Calculated properties

1. Si dangling bond (backed by two N and one O) with B in place of the Si near the interface of SiO2 on Si3N4, a-Si3N4 side of interface 2, d = 0.7 Å: r2SCAN meta-GGA (remark: one site in one model; shallow levels aren't counted) stable charge across the gap of amorphous Si3N4 0.00 e